Simulation summary

PBE gives NbSiC2 (No. 160) (remark: doubtful: it includes the strain energy of another functional's geometry) a ΔEf of 0.1 eV atom⁻¹.